Calculated properties

CF2 adsorbed on single-layer MoS2 without a substrate, molecularly adsorbed at 0.72 per nm² by r2SCAN+rVV10 → closest nonbonded contact between adsorbate C and surface S 3.00 angstrom, largest C-F bond length change upon adsorption 0.002 angstrom
RuCp2 adsorbed on a free monolayer of WS2, coverage 0.72 per nm², intact by r2SCAN+rVV10 → closest nonbonded contact between adsorbate C and surface S 3.41 angstrom